First-principles data

Zr3TiIn2 [Cmmm, orthorhombic]
functional: r²SCAN
ε2^inter(3 eV): 16
ε2^inter(5 eV): 9.5